Crystal	Symmetry	System	Method	Remark	Result
Hg2CdSeS2	Imm2, No. 44	-	HSE06	-	computed E_gap 0.7 eV
magnesium sulphate	Cmcm, No. 63	(112)-oriented surface	r2SCAN	-	ionisation energy 8.3 eV
Ni3Pt4	R3, No. 146	-	PBEsol	-	elastic shear modulus 87 GPa; Young's modulus 234 GPa
Mg2SnSe4	Pnma	-	r2SCAN	-	E_f -1.0 eV per atom
ordered Ba0.0625Ca0.9375GeO3	Cm, No. 8	-	r2SCANh	-	cell volume per atom 10 Å³/atom
KZn4As2P	P4/mmm, No. 123	-	r2SCAN+rVV10	-	magnetization M 0.0 μ_B/atom
CuAl5Te8	P-42m, No. 111	(001)-oriented surface	r2SCAN+rVV10	-	CBM depth below vacuum (semi-local functional) 3.94 eV; E_vac − E_VBM (semilocal DFT) 5.02 eV
alpha-YDS	-	interstitial Zn atom (Zn_i)	r2SCAN, against HSE06's band edges	-	depth of the donor charge transition level from the CBM 1.89 eV; acceptor energy level E_A measured from the top of the valence band 5.24 eV; deepest defect transition level, from the nearer of the VBM and CBM 1.89 eV
Mn3WO6	R-3, No. 148	(01-12)-oriented surface	r2SCAN+U	-	surface energy γ 0.9 J/m^2
ErPt2Si2	I4/mmm	vacancy: Pt	r2SCAN, with the LDA for the positron	may be too large	fraction of the positron density within 2 Å of the Pt vacancy 80 %
Gadox (Gd2O2S)	-	(01-11)-oriented surface	r2SCAN+rVV10	-	surface energy γ 0.9 J/m^2
Nb3AsTe3	P63/m, No. 176	(10-10)-oriented surface	the study of adsorption in BEEF-vdW (on RPBE's structures)	-	BEEF-vdW error estimate for E_ads(H) 0.10 eV; BEEF-vdW uncertainty in the adsorption energy of OH 0.25 eV; BEEF-vdW ensemble uncertainty in the adsorption energy difference between H and OH 0.16 eV
TiW2Re	Immm, No. 71	(110)-oriented surface	r2SCAN	-	surface energy γ 3.5 J/m^2
rhombohedral BiAlO3	R3c, No. 161	Sb atom occupying an Al lattice site (SbAl)	r2SCAN, against HSE06's band edges	-	deepest defect transition level, from the nearer of the VBM and CBM 0.47 eV
cubic double perovskite barium magnesium tungstate	-	-	r2SCAN	-	electron polaron level below the CBM 1.26 eV; E_ST (electron) 0.35 eV; self-trapping energy E_ST of an electron polaron on a metal or metalloid atom 0.35 eV
Er3CuGa3	C2/m, No. 12	(100)-oriented surface	r2SCAN	-	E_vac − E_F 2.7 eV